Simulation summary

formula  space group  method  result
AlHf$_2$N MAX phase  P6$_3$/mmc  r2SCAN  resistivity times mean free path along worst axis 19.2 ×10⁻¹⁶ Ω m²
Ag$_2$Ca$_7$Pt$_2$  Imm2  r2SCAN  resistivity times mean free path along worst axis 25.1 ×10⁻¹⁶ Ω m²
Bi$_6$Y$_5$Zr  C2/m  r2SCAN+rVV10  resistivity times mean free path along worst axis 41.0 ×10⁻¹⁶ Ω m²
CrPd$_4$Pt$_3$  Immm  r2SCAN  resistivity times mean free path along worst axis 11.8 ×10⁻¹⁶ Ω m²
FeCoRhIr  Pmmm  r2SCAN  resistivity times mean free path along worst axis 16.0 ×10⁻¹⁶ Ω m²
Mn$_8$Ru$_3$W  P3m1  r2SCAN  resistivity times mean free path along worst axis 53.4 ×10⁻¹⁶ Ω m²
Ga$_6$PdPt$_2$  P-3m1  r2SCAN  resistivity times mean free path along worst axis 9.62 ×10⁻¹⁶ Ω m²
LaSn$_6$Sr  P4/mmm  r2SCAN  resistivity times mean free path along worst axis 13.5 ×10⁻¹⁶ Ω m²
Al$_8$Sc$_3$Ta  R3m  r2SCAN  resistivity times mean free path along worst axis 41.7 ×10⁻¹⁶ Ω m²
RhSc$_2$Si$_3$  P6$_3$/mmc  r2SCAN  resistivity times mean free path along worst axis 31.4 ×10⁻¹⁶ Ω m²
MnNiO$_6$Ta  P4$_2$nm  r2SCAN+U  resistivity times mean free path along worst axis 668 ×10⁻¹⁶ Ω m²; spin polarisation of current 86 %
La3RhNTe  P21/m  r2SCAN+rVV10  resistivity times mean free path along worst axis 75.8 ×10⁻¹⁶ Ω m²
AsC$_2$Hf$_4$Sb  P-6m2  r2SCAN  resistivity times mean free path along worst axis 40.9 ×10⁻¹⁶ Ω m²
Cr$_3$Mg$_3$O$_8$  R-3m  r2SCAN+U  resistivity times mean free path along worst axis 221 ×10⁻¹⁶ Ω m²; spin polarisation of current 100 %
Al$_3$C$_4$Sc$_5$  P4/mbm  r2SCAN  resistivity times mean free path along worst axis 41.5 ×10⁻¹⁶ Ω m²
P$_3$Pt$_7$Sr$_2$Zn  I-4m2  r2SCAN  resistivity times mean free path along worst axis 99.2 ×10⁻¹⁶ Ω m²